Simulation summary

A Pt substitutional on Mo (Pt$_{Mo}$) in 3R-moly disulfide was studied in DD-RSH-CAM (remark: spin-orbit coupling matters here, and is left out; less sure for a partly filled d or f shell), where its acceptor ionization energy (-/0) equals 0.55 eV and its (-/0) acceptor level below the conduction band equals 0.77 eV.
Within G₀W₀@r2SCAN + r2SCAN relaxation energies, vanadium (V, which isn't a vacancy) on Ge's site in α-quartz GeO2 (P3121) (remark: less sure for a partly filled d or f shell; the host's gap may be too narrow; not converged with the cell's size; not checked against measurements) is found to have a (0/+) donor level above the valence band of 4.05 eV.
A K substitutional on Sc (K$_{Sc}$) in ScAl$_{7}$N$_{8}$ (Cm) (an ordered alloy) was studied in DFT-HSE06 (remark: the host's gap may be too narrow), where its (2-/-) double acceptor level above the valence band equals 2.43 eV and its (2-/-) double acceptor level below the conduction band equals 2.91 eV.
a single hydrogen atom adsorbed on a suspended WSi$_{2}$N$_{4}$ monolayer was studied in r2SCAN+rVV10 (remark: one charge is never the lowest in HSE06 (negative U); such values missed their lab check), where its (0/+) donor level above the valence band equals 0.97 eV, its donor ionization energy (0/+) equals 1.28 eV, its absolute (+1/0) transition level (vacuum level = 0) equals -4.25 eV, its acceptor ionization energy (-/0) equals 0.62 eV, its (-/0) acceptor level below the conduction band equals 1.63 eV and its absolute (0/-1) transition level (vacuum level = 0) equals -4.60 eV.